First-principles data

[harmonic transition-state theory on RPBE//rev-vdW-DF2] reaction HCl* + O* → OH* + Cl* on Ni(111) (remark: the path may rise further; only an estimate, as no saddle converged): common logarithm of the rate constant of the forward reaction in s⁻¹ per site, at 200 °C and unit coverages = 10.9, common logarithm of the rate constant of the forward reaction in s⁻¹ per site, at 300 °C and unit coverages = 10.9, common logarithm of the rate constant of the forward reaction in s⁻¹ per site, at 400 °C and unit coverages = 10.9, log10(k_rev/s⁻¹) at 300 °C, per site at unit coverages = 2.8
[harmonic transition-state theory on rev-vdW-DF2] reaction HfCpNCl2* + H* → HfCpNCl* + HCl* on Hf/N-terminated HfN(100) (remark: this method missed its lab check on barriers; freeing the products takes more than this barrier; only an estimate, as no saddle converged; a reactant or product has no intact minimum): common logarithm of the rate constant of the forward reaction in s⁻¹ per site, at 200 °C and unit coverages = -9.5, common logarithm of the rate constant of the forward reaction in s⁻¹ per site, at 300 °C and unit coverages = -5.7, common logarithm of the rate constant of the forward reaction in s⁻¹ per site, at 400 °C and unit coverages = -3.0
[harmonic transition-state theory on RPBE//rev-vdW-DF2] reaction Rh(hfac)(CO)2* → Rh(CO)2* + hfac* on Rh(111) precovered with 2.5 I per nm², 1.57 nm² cell, hfac: hexafluoroacetylacetonate (remark: the barrier may be too high, as the path starts above the reactants' lowest state; the reactant is unbound in this method, so this means little): log10 of the rate constant of the forward reaction in s⁻¹ at 200 °C = 5.6, log10 of the rate constant of the forward reaction in s⁻¹ at 300 °C = 7.1, log10 of the rate constant of the forward reaction in s⁻¹ at 400 °C = 8.1
[harmonic transition-state theory on rev-vdW-DF2] dissociation of adsorbed Ru(CO)5 into adsorbed Ru(CO)4 and CO on Al-terminated RuAl(100) with 22.3 preadsorbed Ru atoms per nm², slab area 1.61 × 10⁻¹⁴ cm² per cell (remark: this method missed its lab check on clean surfaces' barriers; the program warned about an electronic state; an adsorbed state may be short-lived; it may split as it lands; the search may have missed a lower arrangement of the layer; no saddle was found on the path; may be too fast, as any rise to the separated fragments isn't counted): log10 of the rate constant of the forward reaction in s⁻¹ at 200 °C = 11.5, log10 of the rate constant of the forward reaction in s⁻¹ at 300 °C = 11.8, log10 of the rate constant of the forward reaction in s⁻¹ at 400 °C = 12.0
[harmonic transition-state theory on rev-vdW-DF2] the reaction Ni(CH2CHCH2)* → Ni* + CH2CHCH2* on Al-terminated NiAl(100) (remark: this method missed its lab check on barriers): log10 of the rate constant of the forward reaction in s⁻¹ at 200 °C = 4.7, log10 of the rate constant of the forward reaction in s⁻¹ at 300 °C = 6.1, log10 of the rate constant of the forward reaction in s⁻¹ at 400 °C = 7.1, log10(k_rev/s⁻¹) at 300 °C, per site at unit coverages = 5.6
[harmonic transition-state theory on r2SCAN+rVV10//rev-vdW-DF2] elementary step SiI2CH2CHCH2* → CH2CHCH2* + SiI2* on CoSi2(110) with mixed Co/Si termination (remark: the same calculation in rev-vdW-DF2 missed its lab check on barriers; no saddle, and the path may rise further): log10 of the rate constant of the forward reaction in s⁻¹ at 200 °C = 0.2, log10 of the rate constant of the forward reaction in s⁻¹ at 300 °C = 2.7, log10 of the rate constant of the forward reaction in s⁻¹ at 400 °C = 4.4
[harmonic transition-state theory on r2SCAN+rVV10//rev-vdW-DF2] Ir(acac)3* → Ir(acac)2* + acac* on H-precovered Ir(211) (5.5 H/nm²), 1.82 nm² cell, acac: acetylacetonate (remark: the same calculation in rev-vdW-DF2 missed its lab check on clean surfaces' barriers; DFT didn't follow the whole path; may be too fast, as any rise to the separated fragments isn't counted): log10 of the rate constant of the forward reaction in s⁻¹ at 200 °C = 1.6, log10 of the rate constant of the forward reaction in s⁻¹ at 300 °C = 3.9, log10 of the rate constant of the forward reaction in s⁻¹ at 400 °C = 5.5
[harmonic transition-state theory on optB88-vdW//rev-vdW-DF2] reaction SiH4* → SiH3* + H* on Si-terminated tetragonal MoSi2(112) precovered with 3.6 (Cp) per nm², slab area 1.65 × 10⁻¹⁴ cm² per cell (remark: the same calculation in rev-vdW-DF2 missed its lab check on clean surfaces' barriers; the barrier may be too high, as the path starts above the reactants' lowest state; the layer rearranges into a higher form than its reference, and a lower one may exist; the search may have missed a lower arrangement of the layer): log10 of the rate constant of the forward reaction in s⁻¹ at 200 °C = -0.3, log10 of the rate constant of the forward reaction in s⁻¹ at 300 °C = 1.7, log10 of the rate constant of the forward reaction in s⁻¹ at 400 °C = 3.0, log10 of the unblocked reaction probability per gas-surface encounter at 300 °C (no blocking by the layer) = -10.1
[harmonic transition-state theory on optB88-vdW//rev-vdW-DF2] reaction Ru(dmbd)(CO)3* → Ru(CH3C(CH2)C(CH2)CH2)(CO)3* + H* on Ru(10-15) precovered with 11.8 H per nm², 1.69 nm² cell, dmbd: 2,3-dimethylbutadiene (remark: the same calculation in rev-vdW-DF2 missed its lab check on clean surfaces' barriers; an adsorbed state may be short-lived; it may split as it lands; may be too fast, as any rise to the separated fragments isn't counted): log10 of the rate constant of the forward reaction in s⁻¹ at 200 °C = -4.6, log10 of the rate constant of the forward reaction in s⁻¹ at 300 °C = -1.7, log10 of the rate constant of the forward reaction in s⁻¹ at 400 °C = 0.3
[harmonic transition-state theory on rev-vdW-DF2] splitting of Al(CH2CHCH2)(C2H5)2* into Al(CH2CHCH2)(C2H5)* and C2H5* on the Ni2Al3(10-11) surface with aluminum as the outermost layer (remark: this method missed its lab check on barriers; the barrier may be too low, as DFT didn't follow the whole path): log10 of the rate constant of the forward reaction in s⁻¹ at 200 °C = 9.6, log10 of the rate constant of the forward reaction in s⁻¹ at 300 °C = 10.0, log10 of the rate constant of the forward reaction in s⁻¹ at 400 °C = 10.3, log10(k_rev/s⁻¹) at 300 °C, per site at unit coverages = 5.0, log10 of the reaction probability per incident gas molecule at 300 °C = 0.0
[harmonic transition-state theory on optB88-vdW//rev-vdW-DF2] the reaction CH3NC(CH3)(O)O* → CH3NC(CH3)O* + O* on Cu(111) (remark: the same calculation in rev-vdW-DF2 missed its lab check on barriers): log10 of the rate constant of the forward reaction in s⁻¹ at 200 °C = 11.4, log10 of the rate constant of the forward reaction in s⁻¹ at 300 °C = 11.7, log10 of the rate constant of the forward reaction in s⁻¹ at 400 °C = 11.9, log10(k_rev/s⁻¹) at 300 °C, per site at unit coverages = 0.0
[harmonic transition-state theory on optB88-vdW//rev-vdW-DF2] Al(C2H5)2F* → Al(C2H5)F* + C2H5* step on Al-terminated D0₂₃ ZrAl3(110) (remark: the same calculation in rev-vdW-DF2 missed its lab check on barriers): log10 of the rate constant of the forward reaction in s⁻¹ at 200 °C = 12.5, log10 of the rate constant of the forward reaction in s⁻¹ at 300 °C = 12.5, log10 of the rate constant of the forward reaction in s⁻¹ at 400 °C = 12.5, log10(k_rev/s⁻¹) at 300 °C, per site at unit coverages = 11.1, log10 of the reaction probability per incident gas molecule at 300 °C = 0.0
[harmonic transition-state theory on r2SCAN+rVV10//rev-vdW-DF2] Mo(acac)3* ⟶ Mo(CH3C(O)CC(CH3)O)(acac)2* + H* over Mo(110) at a precoverage of 4.6 CH3 nm⁻², 1.75 nm² cell, acac: acetylacetonate (remark: the same calculation in rev-vdW-DF2 missed its lab check on clean surfaces' barriers; may be too fast, as any rise to the separated fragments isn't counted): log10 of the rate constant of the forward reaction in s⁻¹ at 200 °C = 7.6, log10 of the rate constant of the forward reaction in s⁻¹ at 300 °C = 8.6, log10 of the rate constant of the forward reaction in s⁻¹ at 400 °C = 9.3
[harmonic transition-state theory on rev-vdW-DF2] reaction Hf(CH3O)(MeCp)2(CH3)* → Hf(CH3O)(MeCp)(CH3)* + (MeCp)* on Si-terminated HfSi(210) (axes b < c < a) (remark: this method missed its lab check on barriers; DFT didn't follow the whole path): log10 of the rate constant of the forward reaction in s⁻¹ at 200 °C = 5.1, log10 of the rate constant of the forward reaction in s⁻¹ at 300 °C = 6.8, log10 of the rate constant of the forward reaction in s⁻¹ at 400 °C = 7.9, log10(k_rev/s⁻¹) at 300 °C, per site at unit coverages = -5.8, log10 of the reaction probability per incident gas molecule at 300 °C = 0.0
[harmonic transition-state theory on RPBE//rev-vdW-DF2] the reaction NiCp(NO)* → Ni(NO)* + (Cp)* on Ni-terminated δ-Ni2Si(100) (axes b < a < c) precovered with 2.9 N(CH3)2 per nm², 1.05 nm² cell (remark: the layer rearranges into a higher form than its reference, and a lower one may exist; an adsorbate's ring lies on the surface, and has nearly left its metal; the barrier may be too high, as the path starts above the reactants' lowest state; a lower path, on which other bonds change too, may exist; may be too fast, as any rise to the separated fragments isn't counted): log10 of the rate constant of the forward reaction in s⁻¹ at 200 °C = -3.4, log10 of the rate constant of the forward reaction in s⁻¹ at 300 °C = -0.4, log10 of the rate constant of the forward reaction in s⁻¹ at 400 °C = 1.7
[harmonic transition-state theory on optB88-vdW//rev-vdW-DF2] the reaction SiHI* → SiH* + I* on Si-terminated Mo5Si3(110) (remark: the same calculation in rev-vdW-DF2 missed its lab check on barriers): log10 of the rate constant of the forward reaction in s⁻¹ at 200 °C = 9.3, log10 of the rate constant of the forward reaction in s⁻¹ at 300 °C = 9.9, log10 of the rate constant of the forward reaction in s⁻¹ at 400 °C = 10.2, log10(k_rev/s⁻¹) at 300 °C, per site at unit coverages = 4.7
[harmonic transition-state theory on optB88-vdW//rev-vdW-DF2] the reaction CH3CH(CH3)OH* → CH3CH(CH3)O* + H* on Si/Ti-terminated C54-TiSi2(131) (axes a < b < c) (remark: the same calculation in rev-vdW-DF2 missed its lab check on barriers): log10 of the rate constant of the forward reaction in s⁻¹ at 200 °C = 9.3, log10 of the rate constant of the forward reaction in s⁻¹ at 300 °C = 9.9, log10 of the rate constant of the forward reaction in s⁻¹ at 400 °C = 10.4, log10(k_rev/s⁻¹) at 300 °C, per site at unit coverages = 2.4, log10 of the reaction probability per incident gas molecule at 300 °C = 0.0
[harmonic transition-state theory on RPBE//rev-vdW-DF2] the reaction Ti(N(CH3)2)2Cl2* + SiCl3* → Ti(N(CH3)2)2Cl* + SiCl4* on Si/Ti-terminated Ti5Si3(0001) (remark: the program warned about an electronic state; the barrier may be far too high, as the path may not begin at the reactant's lowest pose; further bonds break past the saddle): common logarithm of the rate constant of the forward reaction in s⁻¹ per site, at 200 °C and unit coverages = -8.6, common logarithm of the rate constant of the forward reaction in s⁻¹ per site, at 300 °C and unit coverages = -4.9, common logarithm of the rate constant of the forward reaction in s⁻¹ per site, at 400 °C and unit coverages = -2.3, log10(k_rev/s⁻¹) at 300 °C, per site at unit coverages = 2.0
[harmonic transition-state theory on rev-vdW-DF2] the reaction Al(N(CH3)2)3* → Al(N(CH3)2)2* + N(CH3)2* on Al-terminated θ-CuAl2(001) precovered with 21.9 Cu per nm², 1.83 nm² cell (remark: this method missed its lab check on clean surfaces' barriers; the surface itself rearranges; the layer has a lower arrangement that the search missed; the layer rearranges into a lower form than its reference; the layer is metastable; may be too fast, as any rise to the separated fragments isn't counted): log10 of the rate constant of the forward reaction in s⁻¹ at 200 °C = 5.7, log10 of the rate constant of the forward reaction in s⁻¹ at 300 °C = 7.0, log10 of the rate constant of the forward reaction in s⁻¹ at 400 °C = 7.9
[harmonic transition-state theory on optB88-vdW//rev-vdW-DF2] HI dissociation (HI* → H* + I*) on TaSi2(10-12), Si terminated, at an Si precoverage of 7.9 per nm², slab area 1.53 × 10⁻¹⁴ cm² per cell (remark: the same calculation in rev-vdW-DF2 missed its lab check on clean surfaces' barriers): log10 of the rate constant of the forward reaction in s⁻¹ at 200 °C = 11.4, log10 of the rate constant of the forward reaction in s⁻¹ at 300 °C = 11.4, log10 of the rate constant of the forward reaction in s⁻¹ at 400 °C = 11.5, log10 of the reaction probability per incident gas molecule at 300 °C = -0.2
[harmonic transition-state theory on RPBE//rev-vdW-DF2] reaction Ni(EtCp)2* → Ni(cyclo[C(CHCH3)CHCHCHCH])(EtCp)* + H* on Ni/Si-terminated NiSi(010) (axes b < a < c) (remark: may include a sideways shift of the top layer, which this method favours): log10 of the rate constant of the forward reaction in s⁻¹ at 200 °C = 5.1, log10 of the rate constant of the forward reaction in s⁻¹ at 300 °C = 6.4, log10 of the rate constant of the forward reaction in s⁻¹ at 400 °C = 7.4, log10 of the reaction probability per incident gas molecule at 300 °C = -8.3
[harmonic transition-state theory on rev-vdW-DF2] decomposition of surface-bound PtF3 to surface-bound PtF2 and fluorine adatom on Pt(111) (remark: this method missed its lab check on barriers): log10 of the rate constant of the forward reaction in s⁻¹ at 200 °C = 3.0, log10 of the rate constant of the forward reaction in s⁻¹ at 300 °C = 4.7, log10 of the rate constant of the forward reaction in s⁻¹ at 400 °C = 5.9, log10(k_rev/s⁻¹) at 300 °C, per site at unit coverages = 7.2
[harmonic transition-state theory on optB88-vdW//rev-vdW-DF2] CH2C(CH2)NH* → CH2C(CH2)N* + H*, Al/Cu-terminated η2-CuAl(001), axes b < c < a (remark: the same calculation in rev-vdW-DF2 missed its lab check on barriers): log10 of the rate constant of the forward reaction in s⁻¹ at 200 °C = -2.6, log10 of the rate constant of the forward reaction in s⁻¹ at 300 °C = 0.3, log10 of the rate constant of the forward reaction in s⁻¹ at 400 °C = 2.2, log10(k_rev/s⁻¹) at 300 °C, per site at unit coverages = 1.5
[harmonic transition-state theory on rev-vdW-DF2] the reaction Al(CH3)2Cl* → Al(CH3)2* + Cl* on Al-terminated γ-TiAl(110) precovered with 8.8 CH3 per nm², 1.37 nm² cell (remark: this method missed its lab check on clean surfaces' barriers; the surface itself rearranges; the layer rearranges into a lower form than its reference; an adsorbed state may be short-lived; the layer has a lower arrangement that the search missed; the barrier may be too high, as the path starts above the reactants' lowest state; the saddle has no imaginary mode on a rigid slab; counts from the reactant's rearranged layer; the top may be too high, as its layer is in a higher form than the reactant's; the search may have missed a lower arrangement of the layer; may include a further rebuilding of the surface; the layer is metastable; may be too fast, as any rise to the separated fragments isn't counted): log10 of the rate constant of the forward reaction in s⁻¹ at 200 °C = -0.5, log10 of the rate constant of the forward reaction in s⁻¹ at 300 °C = 1.8, log10 of the rate constant of the forward reaction in s⁻¹ at 400 °C = 3.5
[harmonic transition-state theory on optB88-vdW//rev-vdW-DF2] dissociation of adsorbed MoCl5 into MoCl4* and Cl* on Si-terminated Mo3Si(110) bearing 3.0 N(CH3)2 per nm², slab area 1.35 × 10⁻¹⁴ cm² per cell (remark: the same calculation in rev-vdW-DF2 missed its lab check on clean surfaces' barriers; the layer rearranges into a higher form than its reference, and a lower one may exist; may be too fast, as any rise to the separated fragments isn't counted): log10 of the rate constant of the forward reaction in s⁻¹ at 200 °C = 11.0, log10 of the rate constant of the forward reaction in s⁻¹ at 300 °C = 11.3, log10 of the rate constant of the forward reaction in s⁻¹ at 400 °C = 11.6, log10 of the unblocked reaction probability per gas-surface encounter at 300 °C (no blocking by the layer) = 0.0
[harmonic transition-state theory on optB88-vdW//rev-vdW-DF2] the reaction Si3H8* → SiH3SiHSiH3* + H* on Co/Si-terminated CoSi(100) precovered with 3.2 Me-amd per nm², 1.56 nm² cell, Me-amd: N,N'-dimethylacetamidinate (remark: the same calculation in rev-vdW-DF2 missed its lab check on clean surfaces' barriers; it may split as it lands; the layer has a lower arrangement that the search missed; the barrier may be far too high, as the path may not begin at the reactant's lowest pose): log10 of the rate constant of the forward reaction in s⁻¹ at 200 °C = -5.5, log10 of the rate constant of the forward reaction in s⁻¹ at 300 °C = -2.6, log10 of the rate constant of the forward reaction in s⁻¹ at 400 °C = -0.6